Relaxed structures from a DFT study of W at the coincidence interface of Rh(111) with Ta-terminated WC-type TaN(0001)

They can include metastable forms and reference structures, such as a clean host or a free molecule. Learned potentials proposed many of the starting structures, and made any amorphous part.

A periodic cell (N39Rh95Ta52W), relaxed in r2SCAN with the first 42 atoms held:
187
Lattice="10.7495 0 0 -5.3747 9.3093 0 -5.3747 3.1031 24.1894" pbc="T T T"
Rh 2.995 0.157 0.047
Rh 0.379 0.377 0.047
Rh -3.879 7.311 0.047
N 0.799 2.875 20.367
N 3.673 3.554 20.371
N -4.192 4.278 20.402
N -1.276 5.026 20.371
N 1.623 5.718 20.35
N -6.252 6.426 20.367
N -3.349 7.147 20.393
N -0.427 7.853 20.367
N 2.473 8.575 20.371
N -5.403 9.31 20.393
N -2.502 10.007 20.393
N 0.404 10.711 20.402
N -7.465 11.475 20.402
Ta 0.372 4.586 21.834
Ta 3.23 5.201 21.834
Ta 1.268 7.368 21.834
Ta -3.751 8.821 21.839
Ta 5.277 3.033 21.867
Ta -2.529 3.896 21.867
Ta -4.65 5.93 21.858
Ta -1.665 6.715 21.858
Ta -6.618 8.068 21.858
Ta -0.798 9.489 21.858
Ta -8.628 10.225 21.867
Ta -5.806 11.045 21.858
Ta -2.97 11.681 21.858
Rh 0.361 3.271 24.041
Rh 3.103 3.512 24.026
Rh -1.027 5.54 24.026
Rh 1.623 5.718 23.971
Rh -6.376 5.848 24.041
Rh 0.135 8.035 24.041
Rh -7.955 8.103 24.026
Rh -5.049 8.054 24.039
Rh -2.438 8.081 24.039
Rh -3.767 10.329 24.039
Rh -3.614 5.725 24.094
Rh -6.501 10.251 24.094
Rh -1.139 10.488 24.094
Rh 5.685 1.817 2.127
Rh 8.349 1.877 2.127
Rh 4.305 4.124 2.134
Rh -1.096 4.195 2.135
Rh 1.636 4.167 2.122
Rh 6.966 4.153 2.127
Rh 0.275 6.485 2.121
Rh 2.963 6.505 2.122
Rh 1.666 8.837 2.134
Rh 3.002 1.797 2.167
Rh 0.291 1.899 2.175
Rh -2.461 6.488 2.168
Rh 5.599 6.474 2.175
Rh -3.75 8.823 2.246
Rh -1.016 8.784 2.176
Rh 4.333 8.873 2.166
Rh -1.069 1.092 4.32
Rh 4.336 1.056 4.319
Rh 7.013 1.06 4.323
Rh -2.409 3.408 4.324
Rh 0.284 3.413 4.34
Rh 2.96 3.388 4.34
Rh 5.643 3.382 4.324
Rh -3.772 5.702 4.32
Rh -1.063 5.728 4.34
Rh 1.624 5.719 4.324
Rh 4.291 5.711 4.34
Rh 0.297 8.033 4.339
Rh 2.975 8.043 4.34
Rh 1.626 1.074 4.376
Rh -5.104 8.045 4.377
Rh -2.401 8.04 4.377
Rh -1.067 2.607 6.512
Rh 1.603 2.635 6.542
Rh 4.291 2.626 6.511
Rh 6.997 2.617 6.493
Rh 5.663 4.946 6.512
Rh -2.391 4.958 6.51
Rh 4.302 7.245 6.541
Rh -1.038 7.28 6.541
Rh 0.273 9.605 6.512
Rh 2.969 9.578 6.51
Rh 0.284 4.948 6.555
Rh 2.961 4.945 6.554
Rh -3.739 7.288 6.559
Rh 1.624 7.267 6.554
Rh -5.09 9.58 6.558
Rh -2.428 9.602 6.56
Rh 0.259 1.781 8.738
Rh 2.916 1.845 8.72
Rh 8.33 1.786 8.657
Rh 5.609 1.879 8.657
Rh -1.038 4.142 8.713
Rh -3.698 4.188 8.657
Rh 4.32 4.205 8.714
Rh -5.034 6.509 8.737
Rh -2.379 6.537 8.719
W -3.752 8.823 8.738
Rh 1.587 8.815 8.714
Rh 4.332 8.779 8.718
Rh -1.107 8.869 8.738
Rh 1.625 4.163 8.766
Rh 0.273 6.497 8.766
Rh 2.97 6.503 8.765
Rh -2.364 3.288 10.816
Rh 5.726 3.485 10.819
Rh 1.51 10.393 10.817
Rh 0.345 3.315 11.023
Rh 3.054 3.517 11.032
Rh -0.998 5.583 11.033
Rh -3.607 5.69 10.972
Rh 4.343 5.816 11.021
Rh -5.068 8.018 11.006
Rh 0.18 8.031 11.022
Rh -2.395 8.087 11.005
Rh 2.815 8.062 11.033
Rh -6.537 10.268 10.973
Rh -3.79 10.366 11.007
Rh -1.107 10.515 10.974
Rh 1.624 5.72 11.117
Ta -0.436 1.732 13.208
Ta 2.415 2.378 13.216
Ta 5.286 3.036 13.197
Ta -2.531 3.888 13.196
Ta 0.372 4.582 13.246
Ta 3.234 5.202 13.246
Ta -4.644 5.927 13.207
Ta -1.667 6.703 13.216
Ta 1.266 7.371 13.246
Ta 4.122 8.073 13.216
Ta -3.752 8.821 13.202
Ta -0.802 9.495 13.208
Ta 2.115 10.23 13.196
N -2.087 2.162 14.668
N 0.802 2.875 14.7
N 3.674 3.553 14.698
N -4.191 4.283 14.668
N -1.277 5.025 14.698
N 1.623 5.719 14.724
N 4.497 6.428 14.7
N -3.351 7.148 14.666
N -0.428 7.852 14.7
N 2.473 8.576 14.698
N -5.401 9.311 14.666
N -2.502 10.005 14.666
N 0.399 10.71 14.668
Ta 2.453 2.369 16.097
Ta 5.344 3.083 16.09
Ta -2.519 3.813 16.09
Ta 0.379 4.529 16.108
Ta 3.275 5.235 16.108
Ta -4.587 5.954 16.094
Ta -1.691 6.674 16.097
Ta 1.215 7.39 16.108
Ta -6.641 8.111 16.097
Ta -3.751 8.821 16.086
Ta -0.85 9.531 16.094
Ta 2.045 10.258 16.09
Ta -5.816 10.979 16.094
N 0.797 2.853 17.534
N 3.694 3.558 17.535
N -4.17 4.282 17.533
N -1.283 5.005 17.534
N 1.623 5.718 17.536
N -6.231 6.435 17.534
N -3.345 7.15 17.531
N -0.445 7.867 17.534
N 2.458 8.592 17.534
N -5.402 9.305 17.531
N -2.508 10.009 17.531
N 0.389 10.728 17.533
N -7.473 11.454 17.533
Ta 5.344 3.083 18.978
Ta -2.519 3.814 18.978
Ta 0.379 4.529 18.965
Ta 3.275 5.235 18.965
Ta -4.587 5.953 18.973
Ta -1.691 6.674 18.971
Ta 1.216 7.39 18.965
Ta -6.641 8.11 18.971
Ta -3.752 8.821 18.971
Ta -0.85 9.531 18.973
Ta -8.704 10.258 18.978
Ta -5.817 10.979 18.973
Ta -2.922 11.679 18.971

A periodic cell (N39Rh95Ta52W), relaxed in r2SCAN with the first 42 atoms held:
187
Lattice="10.7495 0 0 -5.3747 9.3093 0 -5.3747 3.1031 24.1894" pbc="T T T"
Rh 2.995 0.157 0.047
Rh 0.379 0.377 0.047
Rh -3.879 7.311 0.047
N 0.799 2.875 20.367
N 3.673 3.554 20.371
N -4.192 4.278 20.402
N -1.276 5.026 20.371
N 1.623 5.718 20.35
N -6.252 6.426 20.367
N -3.349 7.147 20.393
N -0.427 7.853 20.367
N 2.473 8.575 20.371
N -5.403 9.31 20.393
N -2.502 10.007 20.393
N 0.404 10.711 20.402
N -7.465 11.475 20.402
Ta 0.372 4.586 21.834
Ta 3.23 5.201 21.834
Ta 1.268 7.368 21.834
Ta -3.751 8.821 21.839
Ta 5.277 3.033 21.867
Ta -2.529 3.896 21.867
Ta -4.65 5.93 21.858
Ta -1.665 6.715 21.858
Ta -6.618 8.068 21.858
Ta -0.798 9.489 21.858
Ta -8.628 10.225 21.867
Ta -5.806 11.045 21.858
Ta -2.97 11.681 21.858
Rh 0.361 3.271 24.041
Rh 3.103 3.512 24.026
Rh -1.027 5.54 24.026
Rh 1.623 5.718 23.971
Rh -6.376 5.848 24.041
Rh 0.135 8.035 24.041
Rh -7.955 8.103 24.026
Rh -5.049 8.054 24.039
Rh -2.438 8.081 24.039
Rh -3.767 10.329 24.039
Rh -3.614 5.725 24.094
Rh -6.501 10.251 24.094
Rh -1.139 10.488 24.094
Rh 5.682 1.819 2.133
Rh 8.344 1.88 2.134
Rh 4.305 4.125 2.132
Rh -1.102 4.196 2.13
Rh 1.635 4.168 2.119
Rh 6.962 4.155 2.133
Rh 0.272 6.487 2.125
Rh 2.962 6.507 2.12
Rh 1.663 8.843 2.129
Rh 3.003 1.8 2.17
Rh 0.286 1.901 2.168
Rh -2.465 6.486 2.168
Rh 5.6 6.473 2.179
Rh -3.752 8.823 2.237
Rh -1.019 8.789 2.176
Rh 4.329 8.876 2.164
Rh 4.317 1.05 4.348
Rh -1.059 1.086 4.343
Rh 7.009 1.058 4.327
Rh -2.409 3.412 4.327
Rh 0.281 3.409 4.312
Rh 2.953 3.396 4.34
Rh 5.638 3.387 4.326
Rh -1.06 5.731 4.34
Rh 1.619 5.723 4.324
Rh 4.282 5.716 4.34
Rh 0.296 8.033 4.338
Rh 2.977 8.051 4.313
Rh 1.621 1.077 4.372
Rh -3.77 5.723 4.35
Rh -5.109 8.048 4.375
Rh -2.414 8.046 4.351
Rh -1.068 2.617 6.512
Rh 1.596 2.638 6.54
Rh 4.283 2.633 6.518
Rh 6.997 2.618 6.49
Rh 2.954 4.949 6.549
Rh -2.393 4.951 6.51
Rh 5.652 4.952 6.52
Rh -3.741 7.272 6.54
Rh 4.296 7.255 6.541
Rh -5.11 9.594 6.544
Rh -2.418 9.608 6.535
Rh 0.276 9.61 6.513
Rh 2.957 9.572 6.509
Rh 0.285 4.966 6.567
Rh -1.034 7.277 6.561
Rh 1.611 7.262 6.562
Rh 0.246 1.808 8.731
Rh 8.319 1.792 8.657
Rh 2.925 1.86 8.716
Rh 5.608 1.884 8.657
Rh -1.039 4.16 8.717
Rh 4.312 4.211 8.714
Rh 7.046 4.186 8.658
Rh -2.355 6.518 8.72
Rh 5.695 6.498 8.735
Rh -3.756 8.823 8.721
Rh 1.561 8.8 8.724
Rh 4.302 8.784 8.714
Rh -1.09 8.86 8.729
Rh 1.612 4.19 8.773
W 0.265 6.496 8.757
Rh 2.936 6.505 8.776
Rh -2.372 3.289 10.824
Rh 5.722 3.49 10.819
Rh 1.505 10.406 10.825
Rh 0.345 3.314 11.036
Rh 3.059 3.523 11.036
Rh -1.009 5.569 11.018
Rh -3.611 5.693 10.969
Rh 4.34 5.824 11.025
Rh -5.062 8.024 11.008
Rh -2.401 8.089 11.024
Rh 0.189 8.05 10.987
Rh 2.807 8.074 11.046
Rh -6.541 10.274 10.959
Rh -3.79 10.36 11.006
Rh -1.111 10.514 10.966
Rh 1.633 5.718 11.098
Ta -0.436 1.728 13.206
Ta 2.403 2.368 13.21
Ta 5.283 3.033 13.197
Ta -2.534 3.886 13.199
Ta 0.365 4.587 13.247
Ta 3.235 5.194 13.247
Ta -4.644 5.927 13.207
Ta -1.671 6.722 13.211
Ta 1.264 7.367 13.245
Ta -6.615 8.068 13.211
Ta -3.753 8.823 13.206
Ta -0.808 9.496 13.209
Ta 2.116 10.221 13.198
N -2.088 2.16 14.667
N 0.798 2.872 14.7
N 3.674 3.552 14.699
N -4.192 4.281 14.668
N -1.277 5.023 14.699
N 1.621 5.718 14.723
N 4.498 6.426 14.701
N -3.351 7.147 14.666
N -0.431 7.852 14.701
N 2.47 8.574 14.697
N -5.402 9.309 14.668
N -2.504 10.005 14.668
N 0.398 10.708 14.667
Ta 2.451 2.369 16.096
Ta 5.343 3.082 16.09
Ta -2.519 3.812 16.091
Ta 0.378 4.527 16.108
Ta 3.275 5.234 16.108
Ta -4.588 5.953 16.094
Ta -1.692 6.673 16.096
Ta 1.214 7.39 16.108
Ta -6.643 8.109 16.096
Ta -3.753 8.82 16.088
Ta -0.851 9.531 16.094
Ta 2.044 10.256 16.09
Ta -5.818 10.977 16.093
N 0.796 2.852 17.534
N 3.694 3.558 17.534
N -4.171 4.281 17.534
N -1.283 5.004 17.534
N 1.622 5.718 17.536
N -6.232 6.434 17.534
N -3.345 7.149 17.532
N -0.445 7.866 17.534
N 2.458 8.591 17.534
N -5.403 9.304 17.532
N -2.508 10.009 17.532
N 0.389 10.727 17.534
N -7.473 11.453 17.533
Ta 5.343 3.083 18.978
Ta -2.519 3.813 18.978
Ta 0.378 4.529 18.964
Ta 3.275 5.234 18.964
Ta -4.587 5.953 18.973
Ta -1.691 6.674 18.971
Ta 1.215 7.39 18.965
Ta -6.642 8.11 18.971
Ta -3.752 8.821 18.971
Ta -0.851 9.531 18.973
Ta -8.705 10.257 18.978
Ta -5.818 10.978 18.973
Ta -2.923 11.679 18.971

A periodic cell (N39Rh95Ta52W), relaxed in r2SCAN with the first 42 atoms held:
187
Lattice="10.7495 0 0 -5.3747 9.3093 0 -5.3747 3.1031 24.1894" pbc="T T T"
Rh 2.995 0.157 0.047
Rh 0.379 0.377 0.047
Rh -3.879 7.311 0.047
N 0.799 2.875 20.367
N 3.673 3.554 20.371
N -4.192 4.278 20.402
N -1.276 5.026 20.371
N 1.623 5.718 20.35
N -6.252 6.426 20.367
N -3.349 7.147 20.393
N -0.427 7.853 20.367
N 2.473 8.575 20.371
N -5.403 9.31 20.393
N -2.502 10.007 20.393
N 0.404 10.711 20.402
N -7.465 11.475 20.402
Ta 0.372 4.586 21.834
Ta 3.23 5.201 21.834
Ta 1.268 7.368 21.834
Ta -3.751 8.821 21.839
Ta 5.277 3.033 21.867
Ta -2.529 3.896 21.867
Ta -4.65 5.93 21.858
Ta -1.665 6.715 21.858
Ta -6.618 8.068 21.858
Ta -0.798 9.489 21.858
Ta -8.628 10.225 21.867
Ta -5.806 11.045 21.858
Ta -2.97 11.681 21.858
Rh 0.361 3.271 24.041
Rh 3.103 3.512 24.026
Rh -1.027 5.54 24.026
Rh 1.623 5.718 23.971
Rh -6.376 5.848 24.041
Rh 0.135 8.035 24.041
Rh -7.955 8.103 24.026
Rh -5.049 8.054 24.039
Rh -2.438 8.081 24.039
Rh -3.767 10.329 24.039
Rh -3.614 5.725 24.094
Rh -6.501 10.251 24.094
Rh -1.139 10.488 24.094
Rh 5.683 1.812 2.131
Rh 8.345 1.874 2.13
Rh 4.306 4.12 2.132
Rh -1.103 4.191 2.134
Rh 1.633 4.163 2.117
Rh 6.962 4.151 2.132
Rh 0.27 6.482 2.12
Rh 2.963 6.502 2.12
Rh 1.663 8.835 2.135
Rh 3 1.792 2.163
Rh 0.286 1.892 2.174
Rh -2.466 6.481 2.17
Rh 5.6 6.469 2.178
Rh -3.753 8.817 2.245
Rh -1.021 8.78 2.176
Rh 4.329 8.87 2.166
Rh 4.311 1.048 4.321
Rh 7.008 1.049 4.326
Rh -1.052 1.085 4.322
Rh -2.41 3.399 4.328
Rh 0.282 3.408 4.336
Rh 2.956 3.383 4.335
Rh 5.638 3.373 4.326
Rh -3.773 5.711 4.348
Rh -1.06 5.721 4.34
Rh 1.621 5.702 4.3
Rh 4.282 5.705 4.339
Rh 0.296 8.026 4.337
Rh 2.966 8.035 4.335
Rh 1.623 1.071 4.375
Rh -5.113 8.041 4.379
Rh -2.401 8.036 4.38
Rh -1.076 2.599 6.515
Rh 1.597 2.625 6.548
Rh 4.285 2.618 6.506
Rh 6.991 2.614 6.483
Rh -2.386 4.942 6.517
Rh 0.285 4.943 6.545
Rh 2.947 4.943 6.542
Rh 5.648 4.934 6.518
Rh 4.301 7.239 6.542
Rh -3.748 7.267 6.545
Rh -1.051 7.269 6.541
Rh -5.115 9.586 6.539
Rh -2.413 9.603 6.54
Rh 0.291 9.586 6.543
Rh 2.945 9.56 6.523
Rh 1.617 7.264 6.566
Rh 0.236 1.787 8.734
Rh 8.298 1.762 8.663
Rh 2.924 1.851 8.712
Rh 5.609 1.872 8.652
Rh -1.046 4.131 8.714
Rh 4.314 4.197 8.71
Rh 7.044 4.173 8.656
Rh -2.382 6.513 8.716
Rh 5.692 6.491 8.732
Rh -3.764 8.818 8.725
W 1.582 8.809 8.723
Rh 4.278 8.775 8.72
Rh -1.071 8.862 8.739
Rh 1.616 4.163 8.764
Rh 0.273 6.508 8.767
Rh 2.95 6.506 8.772
Rh -2.38 3.277 10.824
Rh 5.718 3.477 10.818
Rh 1.485 10.391 10.837
Rh 0.332 3.306 11.018
Rh 3.048 3.512 11.021
Rh -1.012 5.566 11.03
Rh -3.621 5.682 10.959
Rh 4.341 5.803 11.017
Rh -5.074 8.014 11.017
Rh 0.155 7.995 11.023
Rh 2.817 8.034 11.005
Rh -2.413 8.083 11.016
Rh -6.557 10.257 10.982
Rh -3.804 10.347 11.008
Rh -1.121 10.505 10.967
Rh 1.614 5.713 11.125
Ta -0.429 1.729 13.207
Ta 2.41 2.368 13.207
Ta 5.289 3.035 13.198
Ta -2.53 3.892 13.197
Ta 0.369 4.585 13.245
Ta 3.234 5.198 13.244
Ta -4.642 5.932 13.205
Ta -1.669 6.713 13.209
Ta 1.273 7.376 13.248
Ta -6.611 8.077 13.215
Ta -3.748 8.824 13.206
Ta -0.793 9.498 13.206
Ta 2.128 10.217 13.211
N -2.084 2.163 14.668
N 0.803 2.873 14.7
N 3.677 3.554 14.697
N -4.189 4.283 14.666
N -1.274 5.024 14.699
N 1.625 5.719 14.721
N 4.502 6.428 14.7
N -3.347 7.149 14.667
N -0.426 7.854 14.7
N 2.474 8.58 14.705
N -5.4 9.308 14.668
N -2.501 10.006 14.666
N 0.403 10.71 14.669
Ta 2.454 2.371 16.095
Ta 5.346 3.084 16.09
Ta -2.516 3.814 16.09
Ta 0.381 4.529 16.107
Ta 3.277 5.236 16.107
Ta -4.585 5.954 16.093
Ta -1.688 6.675 16.096
Ta 1.216 7.391 16.109
Ta -6.64 8.11 16.098
Ta -3.749 8.821 16.088
Ta -0.849 9.532 16.094
Ta 2.047 10.259 16.094
Ta -5.815 10.979 16.094
N 0.798 2.853 17.534
N 3.695 3.559 17.534
N -4.169 4.282 17.533
N -1.281 5.005 17.534
N 1.624 5.718 17.536
N -6.23 6.435 17.534
N -3.343 7.15 17.531
N -0.444 7.867 17.534
N 2.46 8.591 17.536
N -5.401 9.305 17.532
N -2.506 10.01 17.531
N 0.39 10.728 17.534
N -7.471 11.455 17.535
Ta 5.344 3.083 18.978
Ta -2.518 3.814 18.978
Ta 0.379 4.529 18.964
Ta 3.276 5.235 18.964
Ta -4.586 5.954 18.973
Ta -1.69 6.674 18.971
Ta 1.216 7.391 18.965
Ta -6.641 8.11 18.971
Ta -3.751 8.821 18.971
Ta -0.85 9.532 18.973
Ta -8.704 10.258 18.979
Ta -5.816 10.979 18.973
Ta -2.922 11.68 18.971

A periodic cell (N39Rh95Ta52W), relaxed in r2SCAN with the first 42 atoms held:
187
Lattice="10.7495 0 0 -5.3747 9.3093 0 -5.3747 3.1031 24.1894" pbc="T T T"
Rh 2.995 0.157 0.047
Rh 0.379 0.377 0.047
Rh -3.879 7.311 0.047
N 0.799 2.875 20.367
N 3.673 3.554 20.371
N -4.192 4.278 20.402
N -1.276 5.026 20.371
N 1.623 5.718 20.35
N -6.252 6.426 20.367
N -3.349 7.147 20.393
N -0.427 7.853 20.367
N 2.473 8.575 20.371
N -5.403 9.31 20.393
N -2.502 10.007 20.393
N 0.404 10.711 20.402
N -7.465 11.475 20.402
Ta 0.372 4.586 21.834
Ta 3.23 5.201 21.834
Ta 1.268 7.368 21.834
Ta -3.751 8.821 21.839
Ta 5.277 3.033 21.867
Ta -2.529 3.896 21.867
Ta -4.65 5.93 21.858
Ta -1.665 6.715 21.858
Ta -6.618 8.068 21.858
Ta -0.798 9.489 21.858
Ta -8.628 10.225 21.867
Ta -5.806 11.045 21.858
Ta -2.97 11.681 21.858
Rh 0.361 3.271 24.041
Rh 3.103 3.512 24.026
Rh -1.027 5.54 24.026
Rh 1.623 5.718 23.971
Rh -6.376 5.848 24.041
Rh 0.135 8.035 24.041
Rh -7.955 8.103 24.026
Rh -5.049 8.054 24.039
Rh -2.438 8.081 24.039
Rh -3.767 10.329 24.039
Rh -3.614 5.725 24.094
Rh -6.501 10.251 24.094
Rh -1.139 10.488 24.094
Rh 5.684 1.826 2.13
Rh 8.352 1.886 2.126
Rh 4.307 4.132 2.134
Rh -1.1 4.203 2.124
Rh 1.638 4.175 2.122
Rh 6.963 4.164 2.135
Rh 0.276 6.495 2.119
Rh 2.965 6.513 2.122
Rh 1.667 8.847 2.13
Rh 3.005 1.805 2.167
Rh 0.288 1.905 2.17
Rh -2.463 6.496 2.168
Rh 5.6 6.481 2.179
Rh -3.75 8.828 2.242
Rh -1.016 8.795 2.18
Rh 4.333 8.881 2.17
Rh -1.056 1.097 4.345
Rh 1.617 1.098 4.349
Rh 4.323 1.063 4.346
Rh 7.024 1.078 4.298
Rh -2.405 3.419 4.322
Rh 0.286 3.428 4.335
Rh 2.961 3.402 4.34
Rh 5.644 3.394 4.328
Rh -3.765 5.731 4.349
Rh -1.058 5.726 4.312
Rh 1.623 5.734 4.326
Rh 4.29 5.725 4.339
Rh 0.3 8.046 4.338
Rh 2.971 8.056 4.339
Rh -5.101 8.06 4.379
Rh -2.396 8.052 4.375
Rh -1.065 2.63 6.517
Rh 1.609 2.641 6.54
Rh 6.999 2.626 6.486
Rh 4.296 2.655 6.511
Rh -2.378 4.97 6.508
Rh 0.289 4.969 6.542
Rh 5.665 4.957 6.521
Rh -3.743 7.28 6.538
Rh 4.308 7.27 6.55
Rh -5.097 9.609 6.536
Rh 0.269 9.614 6.531
Rh 2.959 9.597 6.509
Rh 2.956 4.964 6.557
Rh -1.037 7.309 6.557
Rh 1.631 7.281 6.55
Rh -2.39 9.614 6.563
Rh 0.26 1.814 8.733
Rh 8.327 1.808 8.657
Rh 2.94 1.863 8.711
Rh 5.6 1.884 8.663
Rh -3.694 4.2 8.66
Rh -1.033 4.172 8.704
Rh 4.323 4.221 8.713
Rh -5.037 6.513 8.737
Rh -2.361 6.557 8.714
Rh -3.73 8.84 8.723
Rh 1.565 8.838 8.726
Rh 4.315 8.803 8.717
W -1.085 8.883 8.727
Rh 1.628 4.186 8.769
Rh 0.274 6.528 8.765
Rh 2.968 6.523 8.768
Rh -2.358 3.323 10.804
Rh 5.732 3.524 10.837
Rh 1.517 10.437 10.839
Rh 0.351 3.335 11.013
Rh 3.063 3.539 11.03
Rh -0.983 5.613 11.034
Rh -3.599 5.719 10.968
Rh 4.341 5.849 11.025
Rh -5.056 8.043 11.016
Rh -2.405 8.107 10.997
Rh 0.198 8.072 11.001
Rh 2.814 8.088 11.037
Rh -6.535 10.292 10.959
Rh -3.786 10.375 11.022
Rh -1.101 10.544 10.959
Rh 1.634 5.743 11.118
Ta -0.434 1.729 13.205
Ta 2.408 2.37 13.209
Ta 5.287 3.028 13.2
Ta -2.533 3.884 13.194
Ta 0.369 4.582 13.243
Ta 3.237 5.194 13.246
Ta -4.644 5.926 13.207
Ta -1.675 6.708 13.214
Ta 1.27 7.364 13.248
Ta 4.133 8.064 13.213
Ta -3.763 8.822 13.211
Ta -0.811 9.481 13.206
Ta 2.119 10.215 13.202
N -2.088 2.156 14.667
N 0.8 2.871 14.699
N 3.677 3.55 14.699
N -4.191 4.277 14.667
N -1.279 5.019 14.696
N 1.623 5.716 14.721
N 4.5 6.423 14.702
N -3.353 7.145 14.669
N -0.431 7.848 14.702
N 2.471 8.568 14.7
N -5.402 9.306 14.67
N -2.505 10.003 14.667
N 0.4 10.701 14.665
Ta 2.453 2.368 16.096
Ta 5.344 3.079 16.091
Ta -2.519 3.809 16.089
Ta 0.379 4.525 16.107
Ta 3.276 5.232 16.108
Ta -4.587 5.95 16.094
Ta -1.692 6.671 16.097
Ta 1.214 7.387 16.109
Ta -6.642 8.106 16.098
Ta -3.752 8.819 16.089
Ta -0.851 9.528 16.092
Ta 2.044 10.253 16.091
Ta -5.818 10.976 16.093
N 0.797 2.851 17.534
N 3.694 3.556 17.535
N -4.171 4.279 17.533
N -1.283 5.002 17.534
N 1.623 5.716 17.536
N -6.231 6.432 17.535
N -3.345 7.148 17.532
N -0.445 7.864 17.534
N 2.458 8.589 17.535
N -5.403 9.303 17.532
N -2.507 10.008 17.532
N 0.389 10.725 17.533
N -7.473 11.452 17.534
Ta 5.344 3.082 18.978
Ta -2.519 3.812 18.977
Ta 0.378 4.528 18.964
Ta 3.275 5.234 18.965
Ta -4.587 5.952 18.973
Ta -1.691 6.673 18.971
Ta 1.215 7.389 18.965
Ta -6.641 8.109 18.971
Ta -3.752 8.82 18.972
Ta -0.85 9.53 18.973
Ta -8.704 10.256 18.978
Ta -5.817 10.978 18.973
Ta -2.923 11.678 18.971
